Computed values

Q: What does DFT (PBEsol) give for Na₂BeSnP₂ in #156?
A: The density is 3.107 g/cm³, the mean distance to the nearest neighbour is 2.567 Å, the lattice constant a is 3.744 Å, the lattice constant c is 10.38 Å and the mean distance from the Sn site to its 3 nearest neighbours is 2.552 Å.

Task: estimate the DFT (r2SCAN) result for PbHgSnS₃ in #156.
Answer: formation energy -0.40 eV/atom

Task: estimate the MACE-MPA-0 (machine-learned potential) result for HfTi3C2N2 in Pmmm (+1% biaxial strain in the (001) plane).
Answer: energy relative to the unstrained cell 3.838 meV/atom and mean in-plane stress, positive in tension 5.750 GPa

Q: What does MACE-MPA-0 (machine-learned potential) give for CaTlO6I in P312?
A: The elastic constant C44 is 24.96 GPa, the Poisson's ratio (Hill average) is 0.321, the longitudinal speed of sound in a polycrystal is 4.391 km/s, the transverse speed of sound in a polycrystal is 2.254 km/s and the elastic Debye temperature is 307.1 K.

Task: estimate the DFT (r2SCAN) result for CrCu₃ in #139.
Answer: volume 12.4 Å³/atom

Task: estimate the vdW-DF2 result for Ge₅Si₁₀C in #156.
Answer: density of states within about 0.4 eV of the Fermi level 0.060 states/eV per atom

Task: estimate the rev-vdW-DF2 result for SnPtS₂Te₂ in #10 (-2.4% (001) biaxial strain).
Answer: lattice constant a 5.610 Å, lattice constant b 3.837 Å, lattice constant c 6.771 Å, density 7.229 g/cm³, mean distance to the nearest neighbour 2.556 Å and shortest distance from Pt to its first shell of neighbours 2.420 Å

Task: estimate the SevenNet-l3i5+D3(BJ) (machine-learned potential) result for In₆GaSb₇ in #146.
Answer: bulk modulus 41 GPa

Q: What does DFT (r2SCAN) give for Ti4CuTe8 in F-43m?
A: The bulk modulus is 47 GPa.

Task: estimate the PBEsol+DMFT result for VI₅ in #2 (at 6 GPa).
Answer: largest lasting moment of a d shell in the paramagnet 1.188 μB, largest instantaneous moment of a d shell 2.239 μB and mass enhancement of the quasiparticles 1.973

Q: What does HSEsol+SOC give for Mo₃W₃Si₂ in #155 (+2% (0001) biaxial strain)?
A: The density of states within about 0.2 eV of the Fermi level is 0.337 states/eV per atom, the energy relative to the unstrained cell is 17.53 meV/atom and the mean in-plane stress, positive in tension is 9.499 GPa.

Q: What does DFT (LDA) give for ZrRuCoAl in #216?
A: The formation energy is -0.64 eV/atom.